Computed values

| Crystal | System | Theory | Remark | Quadrupole coupling C_Q of ¹⁷O [MHz] |
|---|---|---|---|---|
| amorphous InGaZnO4 | O atom (bonded to 2 In, 1 Ga and 1 Zn; 3.81 Å from the defect) at interstitial H (charge +1; as a hydroxyl; nearest metals Zn at 2.2 Å, Zn at 2.4 Å, In at 2.5 Å, Ga at 2.7 Å and Ga at 2.8 Å) | HSE06 on r²SCAN geometries | such values missed their lab check; a learned potential made the glass | 2.44 |